Calculated properties

formula, space group, system, functional, remark, result, measured
Mg3V2O8, R-3m, "Nb substituting for V, 1 in 4", DFT-HSE06, -, theoretical largest Eg near the Fermi energy 4.894 eV; theoretical energy separation between the highest filled and lowest empty states 4.894 eV, "undoped Mg3V2O8 (Cmce): optical gap 3.85 eV (fundamental absorption boundary, optical absorption)"
MnWFeB2, Cmmm, -, PBEsol+SOC, -, net magnetic moment μ 0.4 μ_B/atom, -
TiRu3Al2, P4/mmm, "neutral Al-on-Ti antisite defect (AlTi), 24-site supercell, all Δμ = 0 relative to the elemental phases", optB88-vdW, doubtful: it includes the strain energy of another functional's geometry, defect formation enthalpy ΔHf 0.2 eV, -
Ca2AgCu3Sn4, C222, "Y dopant on a Ca site (YCa), substitution level 1/6", vdW-DF, doubtful: it includes the strain energy of another functional's geometry, substitutional energy 0.1 eV, -